Relaxed structures from a DFT study of interstitial H near the interface of HfO2 on Ge(001)

They can include metastable forms and reference structures, such as a clean host or a free molecule. Learned potentials proposed many of the starting structures, and made any amorphous part.

A periodic cell (Ge88H5Hf37O86, charge +1), relaxed in r2SCAN:
216
Lattice="11.3521 0 0 0 11.3521 0 -0.0988 -0.4446 27.7928" pbc="T T T"
Ge 11.043 8.838 0.409
Ge 0.459 2.454 0.454
Ge 8.164 5.509 0.53
Ge 5.874 7.953 0.509
Ge 2.705 0.025 0.631
Ge 3.359 4.999 0.608
Ge 8.722 0.043 0.662
Ge 5.161 3.225 0.68
Ge 9.826 7.044 1.656
Ge 7.087 9.811 1.713
Ge 1.514 4.109 1.925
Ge 4.21 6.894 1.938
Ge 4.228 1.376 1.953
Ge 10.115 1.445 2.018
Ge 1.299 9.893 1.953
Ge 6.96 4.103 2.071
Ge 11.31 5.615 3.132
Ge 8.494 8.43 3.238
Ge 5.679 11.222 3.217
Ge 2.773 8.407 3.26
Ge 8.53 2.755 3.365
Ge 2.81 2.7 3.45
Ge 5.648 5.613 3.47
Ge 0.008 11.283 3.477
Ge 7.098 1.26 4.7
Ge 9.938 4.244 4.713
Ge 1.367 6.97 4.665
Ge 4.237 9.841 4.683
Ge 9.883 9.815 4.749
Ge 4.231 4.145 4.816
Ge 7.098 7.069 4.77
Ge 1.422 1.331 4.887
Ge 5.695 2.707 6.141
Ge 2.783 5.585 6.141
Ge -0.021 8.39 6.119
Ge 11.325 2.801 6.192
Ge 8.518 5.64 6.165
Ge 5.649 8.46 6.165
Ge 2.869 11.238 6.204
Ge 8.481 11.237 6.165
Ge 7.093 4.163 7.545
Ge 4.205 7.009 7.548
Ge 4.296 1.324 7.61
Ge 9.89 1.337 7.567
Ge 1.409 4.205 7.618
Ge 9.937 7.027 7.611
Ge 1.398 9.802 7.553
Ge 7.078 9.857 7.614
Ge -0.025 -0.11 8.947
Ge 5.635 5.575 8.944
Ge 5.697 -0.081 9.049
Ge 2.859 2.768 8.995
Ge 8.504 2.777 8.994
Ge -0.014 5.61 9.036
Ge 2.789 8.395 8.994
Ge 8.531 8.466 9.028
Ge 1.399 1.315 10.324
Ge 7.074 6.994 10.335
Ge 7.126 1.365 10.447
Ge 9.944 4.162 10.431
Ge 4.216 9.822 10.371
Ge 4.254 4.196 10.455
Ge 1.361 7.042 10.484
Ge 9.957 9.887 10.496
Ge 2.783 -0.097 11.737
Ge 5.658 8.403 11.739
Ge 0.019 2.679 11.8
Ge 8.506 5.633 11.772
Ge 8.603 0.034 11.912
Ge 5.694 2.756 11.861
Ge 2.741 5.569 11.861
Ge 0 8.476 11.993
Ge 4.151 1.327 13.142
Ge 7.069 9.913 13.09
Ge 7.275 4.083 13.223
Ge 4.207 7.006 13.181
Ge 1.324 4.116 13.277
Ge 9.889 6.983 13.333
Ge 1.461 9.975 13.373
Ge 10.075 1.375 13.459
Ge 5.863 5.658 14.334
Ge 5.51 -0.176 14.442
Ge 10.841 5.104 14.536
Ge 8.196 8.335 14.538
Ge 2.696 2.572 14.648
Ge 3.193 8.769 14.585
Ge 9.154 3.3 14.682
O 6.742 7.236 14.751
Ge 0.326 0.185 14.99
H 3.023 5.589 15.343
O 4.419 9.976 15.266
H 6.298 0.545 15.552
O 1.601 1.405 15.623
O 3.855 3.235 15.738
H -0.052 5.414 15.949
O 5.74 5.286 16.071
O 2.602 8.407 16.174
O 2.914 5.645 16.293
O 8.079 8.774 16.261
O 8.829 3.005 16.416
O 10.892 10.963 16.445
O 8.423 5.914 16.701
Hf 6.58 7.125 16.898
O 0.004 8.021 17.096
O 4.891 7.962 17.326
O 4.264 0.614 17.355
O 8.098 0.55 17.503
O 5.845 3.018 17.483
Hf 7.567 4.189 17.546
Hf 4.138 4.326 17.495
Hf 1.791 7.027 17.474
O 2.089 10.568 17.525
Hf 4.072 9.771 17.558
O 6.119 10.289 17.844
Hf 6.172 1.067 17.941
Hf 2.359 1.191 17.889
O 2.323 3.254 17.881
O 0.278 5.708 17.918
Hf 0.221 9.832 18.118
Hf 8.166 9.886 18.09
Hf 9.826 6.808 18.219
O 5.924 5.573 18.417
Hf 9.713 1.63 18.505
O 7.634 7.721 18.542
O 0.456 1.216 18.66
O 2.891 5.637 18.732
O 10.509 3.557 18.909
O 9.831 8.75 18.881
O 8.06 2.75 19.043
O 8.408 5.269 19.027
O 1.9 8.325 18.956
O 9.809 11.015 19.02
Hf 1.023 4.225 19.119
O 4.032 9.88 19.601
O 4.251 3.693 19.754
O 5.728 0.881 19.851
O 2.837 1.069 19.863
Hf 6.848 6.45 19.98
O 7.621 10.137 20.034
O 0.733 10.297 20.05
O 10.259 6.37 20.124
Hf 9.177 4.032 20.51
O 5.96 8.139 20.569
O 10.073 1.723 20.695
O 1.259 2.921 20.727
Hf 3.444 5.439 20.735
Hf 0.879 0.906 20.828
O 1.342 5.438 20.833
Hf 2.42 9.134 20.79
Hf 5.721 10.219 20.753
Hf 4.427 2.057 20.875
Hf 9.412 10.221 20.972
O 3.348 7.341 21.307
O 7.899 5.429 21.38
O 5.394 5.752 21.459
O 10.544 4.434 21.925
Hf 10.955 6.682 21.95
O 9.408 8.459 21.915
O 8.148 3.047 22.111
O 0.847 8.359 22.108
O 4.106 9.524 22.116
O 1.952 10.879 22.109
O 10.791 -0.205 22.248
O 8.265 0.067 22.252
O 5.401 0.307 22.293
O 5.383 3.106 22.428
O 3.119 4.369 22.418
Hf 5.119 7.713 22.428
O 3.222 1.747 22.472
Hf 1.077 3.967 22.501
Hf 9.561 1.711 22.742
O 6.688 9.226 22.741
Hf 6.76 4.495 22.763
O 0.315 2.058 23.149
Hf 3.611 -0.117 23.377
O 0.873 5.83 23.448
O 6.76 6.675 23.408
O 9.598 6.429 23.475
Hf 0.57 9.872 23.451
Hf 8.348 8.128 23.707
Hf 6.793 -0.201 23.828
Hf 3.881 3.18 23.915
O 4.58 7.466 24.359
O 10.283 9.064 24.432
O 2.368 9.876 24.395
O 8.892 0.824 24.53
O 9.562 3.235 24.478
O 1.862 3.68 24.525
O 7.396 4.441 24.722
O 4.927 4.722 24.658
O 4.982 10.419 24.672
O 6.479 1.662 24.756
O 3.037 1.388 24.902
O 0.113 -0.023 25.011
O 7.892 9.771 24.954
Hf 1.069 1.788 25.102
Hf 9.376 5.283 25.108
Hf 6.061 6.278 25.327
Hf 1.51 5.728 25.393
O 8.113 6.898 25.51
Hf 8.075 2.443 25.603
Hf 3.669 8.864 25.608
Hf 9.627 10.605 25.591
O 2.193 7.513 25.783
O 11.056 5.648 26.097
O -0.049 2.512 26.621
O 5.246 7.797 26.655
O 2.72 4.844 26.787
H 0.235 8.03 26.872
O 8.451 0.6 26.977
O 8.599 4.076 26.953
H 5.562 2.395 27.062
O 3.432 9.914 27.298
O 1.534 0.779 27.583
O 6.657 6.012 27.617
O 9.825 9.786 27.572

A periodic cell (Ge88H5Hf37O86, charge +1), relaxed in r2SCAN:
216
Lattice="11.3521 0 0 0 11.3521 0 -0.0988 -0.4446 27.7928" pbc="T T T"
Ge 11.077 8.847 0.414
Ge 0.423 2.481 0.463
Ge 8.197 5.536 0.522
Ge 5.895 7.965 0.492
Ge 2.712 0.075 0.596
Ge 3.359 5.023 0.621
Ge 8.749 0.035 0.666
Ge 5.174 3.253 0.657
Ge 9.857 7.06 1.658
Ge 7.104 9.82 1.711
Ge 4.251 1.398 1.932
Ge 1.516 4.124 1.928
Ge 4.239 6.911 1.94
Ge 1.327 9.928 1.94
Ge 10.126 1.44 2.039
Ge 6.984 4.12 2.048
Ge 11.334 5.639 3.142
Ge 2.801 8.438 3.248
Ge 8.522 8.443 3.235
Ge 5.702 11.246 3.208
Ge 2.83 2.709 3.439
Ge 8.547 2.775 3.361
Ge 5.683 5.622 3.461
Ge 0.04 11.291 3.488
Ge 7.124 1.279 4.7
Ge 9.965 4.259 4.711
Ge 1.398 6.996 4.665
Ge 4.265 9.86 4.675
Ge 4.262 4.155 4.804
Ge 7.133 7.076 4.765
Ge 9.912 9.824 4.752
Ge 1.457 1.341 4.889
Ge 5.722 2.723 6.146
Ge 2.827 5.606 6.13
Ge 0.009 8.405 6.131
Ge 5.683 8.473 6.147
Ge 8.514 -0.1 6.162
Ge 0.009 2.817 6.184
Ge 8.555 5.653 6.17
Ge 2.904 11.248 6.207
Ge 4.251 7.029 7.545
Ge 4.338 1.324 7.617
Ge 9.933 1.35 7.56
Ge 1.463 4.213 7.598
Ge 7.127 4.184 7.551
Ge 9.974 7.033 7.627
Ge 1.44 9.81 7.564
Ge 7.111 9.857 7.597
Ge 0.015 -0.097 8.949
Ge 5.741 -0.097 9.046
Ge 2.9 2.775 8.991
Ge 8.546 2.789 8.982
Ge 0.066 5.621 9.023
Ge 5.678 5.61 8.956
Ge 2.848 8.41 9.006
Ge 8.543 8.47 9.032
Ge 1.45 1.321 10.33
Ge 7.171 1.357 10.421
Ge 4.296 4.217 10.443
Ge 10.011 4.178 10.391
Ge 7.082 7.032 10.393
Ge 4.261 9.836 10.408
Ge 1.43 7.051 10.493
Ge 9.971 9.895 10.473
Ge 8.597 5.655 11.736
Ge 2.843 -0.066 11.761
Ge 0.063 2.689 11.781
Ge 5.737 2.753 11.813
Ge 8.642 0.042 11.909
Ge 2.787 5.553 11.898
Ge 0.037 8.504 11.936
Ge 5.686 8.46 11.855
Ge 7.47 3.96 13.097
Ge 4.231 1.361 13.156
Ge 4.354 6.861 13.238
Ge 7.104 9.998 13.171
Ge 1.367 4.098 13.28
Ge 9.984 7 13.303
Ge 1.533 9.914 13.315
Ge 10.194 1.312 13.44
H 2.543 8.916 13.86
Ge 6.127 5.522 14.224
Ge 5.543 -0.094 14.545
Ge 10.902 5.106 14.526
Ge 8.312 8.382 14.498
O 6.962 7.14 14.635
Ge 2.731 2.574 14.651
Ge 9.271 3.236 14.654
Ge 0.439 0.086 14.968
O 4.434 10.175 15.332
Ge 3.759 7.395 15.549
H 6.364 0.75 15.573
O 1.65 1.37 15.615
O 3.789 3.308 15.797
H 0.02 5.426 15.931
O 6.013 5.177 15.98
O 2.564 8.426 16.347
O 8.11 8.746 16.253
O 8.803 2.976 16.372
O 3.138 5.911 16.363
O 10.944 10.856 16.378
O 8.534 5.893 16.695
O 5.008 7.977 16.709
Hf 6.803 7.042 16.776
O 11.25 7.922 17.082
Hf 3.993 9.893 17.325
O 4.217 0.643 17.352
O 8.043 0.499 17.507
O 5.777 3.032 17.529
Hf 7.525 4.116 17.465
Hf 4.067 4.35 17.541
Hf 1.643 6.952 17.587
O 2.031 10.572 17.573
Hf 6.143 1.07 17.92
Hf 2.29 1.205 17.895
O 2.268 3.277 17.905
O 0.162 5.621 18.008
O 6.042 10.241 18.013
Hf 0.146 9.745 18.105
Hf 8.12 9.833 18.145
O 5.749 5.665 18.31
Hf 9.769 6.733 18.288
Hf 9.672 1.575 18.531
O 7.557 7.708 18.52
O 0.41 1.311 18.627
O 2.73 5.599 18.828
O 9.793 8.652 18.935
O 9.806 10.918 18.874
O 7.987 2.707 19.014
O 10.39 3.504 18.999
O 8.228 5.248 18.973
O 1.609 8.248 19.049
Hf 0.923 4.122 19.198
O 3.908 9.759 19.448
O 5.661 0.91 19.809
O 4.194 3.727 19.802
O 2.808 1.046 19.859
Hf 6.682 6.413 19.924
O 7.632 10.193 20.091
O 0.623 10.331 20.054
O 10.082 6.165 20.238
Hf 9.007 4.058 20.503
O 5.903 8.143 20.499
Hf 5.617 10.208 20.541
O 10.039 1.375 20.664
O 1.246 2.88 20.788
Hf 3.32 5.436 20.808
Hf 2.379 9.143 20.755
Hf 0.886 0.86 20.89
Hf 4.386 2.059 20.89
O 1.165 5.402 20.918
Hf 9.458 10.385 20.99
O 7.739 5.423 21.344
O 3.277 7.353 21.307
O 5.281 5.771 21.458
O 10.4 3.941 21.937
Hf 10.939 6.756 21.942
O 9.466 8.574 21.919
O 4.124 9.551 22.001
O 8.009 3.024 22.076
O 0.849 8.333 22.105
O 1.962 10.829 22.075
O 5.366 0.312 22.199
O 8.302 0.144 22.349
O 10.841 -0.226 22.374
Hf 5.105 7.741 22.404
O 3.159 1.745 22.466
O 5.289 3.11 22.468
O 3 4.391 22.485
Hf 0.967 3.912 22.579
O 6.691 9.191 22.728
Hf 9.592 1.855 22.755
Hf 6.689 4.486 22.799
O 0.357 1.984 23.236
Hf 3.606 -0.121 23.329
O 9.515 6.425 23.366
O 6.723 6.683 23.372
O 0.668 5.76 23.481
Hf 0.568 9.823 23.49
Hf 6.752 -0.21 23.725
Hf 8.334 8.182 23.652
Hf 3.798 3.203 23.936
O 4.558 7.475 24.326
O 2.423 9.833 24.319
O 9.557 3.383 24.431
O 10.299 9.017 24.465
O 9.302 0.969 24.616
O 1.796 3.672 24.601
O 4.974 10.424 24.618
O 6.731 1.605 24.725
O 7.373 4.524 24.739
O 4.9 4.72 24.651
O 3.055 1.388 24.902
O 7.945 9.888 24.873
O 0.268 -0.163 25.124
Hf 9.344 5.364 25.076
Hf 1.074 1.707 25.18
Hf 6.063 6.296 25.295
Hf 1.441 5.722 25.421
O 8.09 6.992 25.46
Hf 3.656 8.854 25.585
Hf 9.687 10.61 25.594
Hf 8.253 2.414 25.651
O 2.158 7.514 25.722
O 10.999 5.715 26.139
O 11.181 2.452 26.623
O 5.234 7.801 26.644
O 2.66 4.896 26.824
O 8.639 4.116 26.944
H 0.279 8.053 26.88
O 8.493 0.593 26.982
H 5.566 2.423 27.037
O 3.394 9.954 27.241
O 1.572 0.88 27.56
O 6.699 6.046 27.601
O 9.848 9.782 27.583

A periodic cell (Ge88H5Hf37O86, charge -1), relaxed in r2SCAN:
216
Lattice="11.3521 0 0 0 11.3521 0 -0.0988 -0.4446 27.7928" pbc="T T T"
Ge 11.076 8.862 0.387
Ge 0.411 2.5 0.477
Ge 8.2 5.556 0.502
Ge 5.894 7.987 0.479
Ge 2.715 0.082 0.581
Ge 8.744 0.051 0.642
Ge 5.161 3.268 0.648
Ge 3.356 5.043 0.669
Ge 9.859 7.073 1.635
Ge 7.102 9.834 1.692
Ge 4.244 1.41 1.924
Ge 1.511 4.125 1.946
Ge 4.252 6.933 1.942
Ge 1.321 9.937 1.92
Ge 10.114 1.443 2.03
Ge 6.978 4.139 2.026
Ge 11.324 5.646 3.128
Ge 2.795 8.447 3.231
Ge 8.512 8.451 3.214
Ge 5.693 11.249 3.189
Ge 8.532 2.784 3.338
Ge 2.819 2.707 3.442
Ge 5.679 5.633 3.454
Ge 0.028 11.292 3.47
Ge 1.391 7.002 4.639
Ge 7.111 1.286 4.673
Ge 9.949 4.264 4.686
Ge 9.896 9.828 4.733
Ge 4.255 9.864 4.658
Ge 4.248 4.168 4.79
Ge 7.122 7.088 4.752
Ge 1.435 1.341 4.877
Ge 8.494 -0.092 6.137
Ge 5.703 2.723 6.115
Ge 2.806 5.614 6.118
Ge 8.54 5.654 6.141
Ge -0.006 8.399 6.097
Ge 5.665 8.479 6.139
Ge -0.02 2.816 6.166
Ge 2.881 11.246 6.181
Ge 7.113 4.178 7.508
Ge 4.222 7.037 7.536
Ge 1.412 9.808 7.526
Ge 4.308 1.328 7.576
Ge 9.903 1.351 7.551
Ge 1.423 4.219 7.576
Ge 9.954 7.036 7.588
Ge 7.094 9.878 7.581
Ge -0.012 -0.114 8.921
Ge 2.862 2.767 8.944
Ge 5.689 5.609 8.904
Ge 5.688 -0.088 9.016
Ge 8.507 2.789 8.97
Ge 0.009 5.615 9.002
Ge 2.817 8.444 8.986
Ge 8.535 8.471 8.988
Ge 1.423 1.299 10.293
Ge 7.044 7.083 10.328
Ge 7.124 1.349 10.401
Ge 4.281 4.203 10.356
Ge 9.965 4.166 10.398
Ge 1.389 7.047 10.438
Ge 4.293 9.798 10.401
Ge 9.96 9.878 10.466
Ge 2.838 -0.081 11.718
Ge 8.531 5.7 11.679
Ge -0.004 2.618 11.757
Ge 5.682 2.761 11.787
Ge 2.768 5.53 11.756
Ge 8.56 -0.007 11.875
Ge 5.463 8.199 11.865
Ge 0.013 8.461 11.961
Ge 6.974 9.852 12.948
Ge 7.253 4.152 13.064
Ge 4.168 1.378 13.166
Ge 1.302 4.091 13.174
Ge 9.869 7.003 13.328
Ge 1.503 9.947 13.312
Ge 10.007 1.337 13.394
Ge 3.662 6.534 13.768
Ge 5.833 5.613 14.322
Ge 5.527 -0.197 14.39
Ge 9.084 3.32 14.547
Ge 10.825 5.077 14.459
Ge 8.11 8.365 14.484
H 2.493 5.89 14.559
Ge 2.61 2.566 14.668
O 6.668 7.224 14.677
Ge 3.172 8.748 14.666
Ge 0.263 0.094 14.879
O 4.388 10.012 15.232
H 6.333 0.453 15.534
O 1.485 1.341 15.524
H -0.039 5.319 15.877
O 5.979 5.144 16.033
O 3.472 2.894 16.147
O 7.948 8.806 16.214
O 8.68 3.03 16.262
O 2.572 8.515 16.296
O 10.904 10.792 16.322
O 3.152 5.716 16.545
O 8.492 5.963 16.666
Hf 6.562 7.113 16.837
O 0.011 7.92 17.032
O 4.968 8.096 17.19
O 4.316 0.57 17.332
Hf 7.487 4.192 17.424
O 8.073 0.496 17.462
O 5.761 3.033 17.535
Hf 1.836 6.931 17.493
Hf 4.019 9.837 17.551
O 2.075 10.669 17.586
Hf 2.405 1.335 17.692
Hf 3.983 4.366 17.672
O 0.262 5.644 17.898
Hf 6.21 1.113 17.96
Hf 0.233 9.727 18.037
Hf 8.153 9.812 18.125
O 2.174 3.337 18.176
Hf 9.83 6.717 18.165
O 6.094 10.295 18.203
O 5.791 5.636 18.381
Hf 9.721 1.55 18.49
O 7.582 7.714 18.51
O 0.486 1.207 18.569
O 9.838 8.617 18.833
O 9.846 10.893 18.806
O 8.301 5.248 18.947
O 8.022 2.694 18.954
O 10.446 3.473 18.959
O 2.733 5.668 18.997
O 1.819 8.327 18.954
Hf 0.87 4.318 19.334
O 3.941 9.881 19.575
O 2.879 1.14 19.757
O 5.751 0.978 19.86
O 4.247 3.774 19.902
Hf 6.766 6.447 19.917
O 0.537 10.228 20.081
O 7.752 10.182 20.109
O 10.247 6.106 20.16
Hf 9.04 4.012 20.443
O 5.947 8.169 20.503
Hf 0.998 0.878 20.639
O 10.062 1.361 20.584
Hf 5.745 10.246 20.562
O 1.247 2.893 20.847
Hf 2.412 9.116 20.774
Hf 4.427 2.08 20.908
Hf 3.389 5.443 20.911
Hf 9.594 10.394 20.924
O 1.219 5.461 21.083
O 7.841 5.437 21.317
O 3.335 7.372 21.364
O 5.362 5.796 21.486
O 10.434 3.889 21.901
Hf 10.97 6.756 21.928
O 9.54 8.579 21.885
O 8.04 3.009 22.035
O 4.177 9.568 22.041
O 2.011 10.86 21.988
O 5.428 0.343 22.214
O 0.893 8.328 22.152
O 8.359 0.145 22.334
O 10.886 -0.122 22.37
Hf 5.171 7.78 22.403
O 3.216 1.765 22.492
O 5.327 3.171 22.51
O 3.018 4.416 22.594
Hf 9.668 1.836 22.718
Hf 0.99 3.893 22.657
O 6.752 9.236 22.704
Hf 6.778 4.505 22.753
Hf 3.652 -0.109 23.299
O 9.516 6.447 23.33
O 0.347 2.048 23.408
O 6.774 6.714 23.373
Hf 0.593 9.897 23.452
O 0.577 5.711 23.562
Hf 8.383 8.217 23.628
Hf 6.822 -0.163 23.717
Hf 3.862 3.215 24.003
O 4.6 7.492 24.324
O 2.433 9.892 24.304
O 9.557 3.415 24.412
O 10.322 9.07 24.427
O 9.255 0.984 24.592
O 5.009 10.434 24.61
O 6.699 1.65 24.726
O 1.86 3.693 24.697
O 7.393 4.552 24.712
O 4.885 4.733 24.828
O 3.118 1.405 24.933
O 7.961 9.892 24.881
Hf 9.395 5.396 25.047
O 0.278 -0.135 25.14
Hf 1.139 1.724 25.251
Hf 6.09 6.316 25.29
Hf 1.442 5.742 25.457
O 8.144 7.008 25.457
Hf 3.684 8.887 25.546
Hf 8.244 2.469 25.608
Hf 9.7 10.646 25.578
O 2.182 7.541 25.671
O 10.996 5.758 26.19
O 11.177 2.481 26.645
O 5.248 7.835 26.635
O 8.635 4.133 26.931
O 2.596 4.983 26.923
H 0.29 8.086 26.854
O 8.493 0.614 26.97
H 5.535 2.434 27.026
O 3.394 9.965 27.224
O 1.578 0.907 27.565
O 6.707 6.076 27.591
O 9.85 9.799 27.567

A periodic cell (Ge88H5Hf37O86, charge -1), relaxed in r2SCAN:
216
Lattice="11.3521 0 0 0 11.3521 0 -0.0988 -0.4446 27.7928" pbc="T T T"
Ge 11.061 8.85 0.398
Ge 0.408 2.49 0.475
Ge 8.186 5.541 0.514
Ge 5.883 7.971 0.486
Ge 8.737 0.04 0.644
Ge 2.704 0.069 0.589
Ge 5.145 3.254 0.661
Ge 3.341 5.031 0.665
Ge 9.838 7.066 1.65
Ge 7.09 9.824 1.701
Ge 4.228 1.396 1.938
Ge 4.234 6.919 1.95
Ge 1.304 9.927 1.929
Ge 10.103 1.436 2.035
Ge 1.496 4.119 1.953
Ge 6.963 4.125 2.039
Ge 11.303 5.638 3.139
Ge 2.774 8.435 3.241
Ge 8.495 8.443 3.233
Ge 5.677 11.236 3.204
Ge 8.519 2.773 3.353
Ge 2.802 2.694 3.455
Ge 5.662 5.618 3.468
Ge 0.011 11.284 3.483
Ge 7.096 1.273 4.69
Ge 9.931 4.261 4.702
Ge 1.369 6.993 4.657
Ge 4.228 9.852 4.668
Ge 4.232 4.151 4.81
Ge 7.102 7.076 4.77
Ge 9.882 9.819 4.756
Ge 1.416 1.332 4.897
Ge 5.69 2.708 6.142
Ge 2.783 5.598 6.134
Ge 11.329 8.39 6.128
Ge 5.635 8.467 6.148
Ge 11.31 2.814 6.181
Ge 8.522 5.648 6.169
Ge 2.856 11.226 6.205
Ge 8.474 11.252 6.161
Ge 7.091 4.173 7.543
Ge 4.278 1.319 7.598
Ge 9.891 1.351 7.563
Ge 1.397 4.218 7.604
Ge 4.196 7.022 7.553
Ge 9.913 7.046 7.625
Ge 1.37 9.819 7.569
Ge 7.064 9.852 7.587
Ge 5.636 5.58 8.944
Ge 5.683 -0.093 9.023
Ge 2.837 2.758 8.977
Ge 8.498 2.78 8.993
Ge -0.022 5.616 9.035
Ge 2.767 8.401 9.005
Ge 8.555 8.543 9.031
Ge 11.242 11.2 8.967
Ge 1.366 1.293 10.288
Ge 7.088 7.026 10.298
Ge 7.137 1.316 10.421
Ge 4.279 4.141 10.429
Ge 9.961 4.149 10.437
Ge 4.227 9.81 10.375
Ge 1.415 6.964 10.496
Ge 10.125 9.69 10.597
Ge 2.793 -0.076 11.71
Ge 8.519 5.655 11.737
Ge 8.639 -0.069 11.782
Ge 0.026 2.645 11.816
Ge 5.709 2.711 11.82
Ge 5.633 8.354 11.753
Ge 2.793 5.484 11.857
Ge 0.456 8 12.518
Ge 7.056 9.92 13.03
Ge 7.271 4.076 13.139
Ge 4.147 1.345 13.163
Ge 4.173 6.958 13.22
Ge 1.298 4.128 13.301
Ge 9.996 1.293 13.386
Ge 9.821 6.914 13.433
Ge 1.542 10.008 13.38
H 1.373 7.092 13.472
Ge 5.868 5.624 14.299
Ge 5.53 -0.177 14.43
Ge 8.142 8.36 14.531
Ge 9.089 3.215 14.611
Ge 10.76 5.002 14.58
Ge 3.232 8.771 14.624
Ge 2.607 2.544 14.67
O 6.721 7.215 14.716
Ge 0.24 0.104 14.903
O 4.498 9.955 15.288
H 6.343 0.529 15.535
O 1.457 1.358 15.54
O 5.823 5.179 16.021
H 11.238 5.209 16.004
O 3.53 2.833 16.114
O 2.62 8.456 16.223
O 8.688 2.956 16.335
O 2.985 5.617 16.345
O 7.957 8.797 16.251
O 10.869 10.801 16.34
O 8.439 5.906 16.67
Hf 6.55 7.094 16.859
O 0.014 7.912 16.997
O 4.305 0.522 17.327
O 4.924 8.006 17.281
Hf 1.83 6.905 17.409
O 8.06 0.474 17.48
O 5.763 3.002 17.5
Hf 7.475 4.157 17.467
Hf 3.97 4.391 17.532
O 2.063 10.639 17.522
Hf 4 9.777 17.557
Hf 2.409 1.303 17.686
Hf 6.183 1.077 17.942
O 0.249 5.651 17.924
Hf 0.233 9.708 18.025
O 2.184 3.323 18.099
Hf 8.153 9.803 18.144
Hf 9.81 6.703 18.181
O 6.086 10.253 18.193
O 5.827 5.583 18.371
Hf 9.71 1.542 18.48
O 7.594 7.684 18.523
O 0.48 1.198 18.562
O 9.843 8.61 18.805
O 9.837 10.892 18.843
O 2.795 5.67 18.881
O 1.866 8.328 18.883
O 8.02 2.691 18.982
O 10.444 3.468 18.955
O 8.311 5.231 18.965
Hf 0.889 4.265 19.278
O 3.935 9.892 19.578
O 2.867 1.121 19.736
O 5.74 0.956 19.846
O 4.232 3.75 19.857
Hf 6.768 6.42 19.928
O 0.57 10.207 20.053
O 7.737 10.165 20.124
O 10.215 6.145 20.169
Hf 9.048 4 20.46
O 5.95 8.148 20.505
Hf 0.984 0.857 20.635
O 10.063 1.375 20.594
Hf 5.733 10.228 20.567
Hf 2.407 9.097 20.743
O 1.241 2.874 20.818
Hf 3.393 5.428 20.835
Hf 4.415 2.075 20.875
Hf 9.567 10.403 20.949
O 1.235 5.445 21
O 7.836 5.416 21.332
O 3.337 7.353 21.322
O 5.355 5.771 21.472
O 10.446 3.919 21.907
Hf 10.975 6.748 21.923
O 9.538 8.581 21.893
O 4.17 9.542 22.038
O 2.013 10.842 21.976
O 8.053 3.002 22.056
O 0.894 8.321 22.13
O 5.429 0.318 22.209
O 8.364 0.14 22.346
O 10.9 -0.127 22.357
Hf 5.158 7.754 22.395
O 3.212 1.747 22.465
O 5.337 3.136 22.48
O 3.036 4.392 22.525
Hf 1.01 3.892 22.618
Hf 9.673 1.838 22.729
O 6.747 9.217 22.713
Hf 6.763 4.487 22.766
Hf 3.648 -0.123 23.283
O 9.537 6.442 23.346
O 0.354 2.055 23.39
O 6.771 6.697 23.368
Hf 0.599 9.883 23.441
O 0.641 5.725 23.515
Hf 8.382 8.207 23.631
Hf 6.808 -0.182 23.723
Hf 3.86 3.201 23.959
O 4.6 7.489 24.323
O 2.435 9.877 24.296
O 9.559 3.409 24.418
O 10.33 9.064 24.427
O 9.278 0.981 24.6
O 5.005 10.43 24.611
O 6.712 1.633 24.727
O 1.875 3.694 24.659
O 7.391 4.539 24.725
O 4.899 4.728 24.751
O 3.115 1.397 24.909
O 7.971 9.888 24.88
O 0.289 -0.137 25.126
Hf 9.38 5.386 25.056
Hf 1.139 1.724 25.234
Hf 6.086 6.309 25.285
Hf 1.457 5.734 25.432
O 8.13 7.003 25.457
Hf 3.683 8.881 25.549
Hf 8.252 2.453 25.617
Hf 9.713 10.637 25.578
O 2.186 7.532 25.675
O 11.008 5.741 26.155
O 11.188 2.477 26.639
O 5.238 7.82 26.64
O 8.635 4.122 26.944
O 2.61 4.959 26.901
H 0.273 8.059 26.868
O 8.496 0.606 26.97
H 5.52 2.421 27.039
O 3.385 9.958 27.227
O 1.571 0.893 27.569
O 6.696 6.059 27.593
O 9.846 9.791 27.568
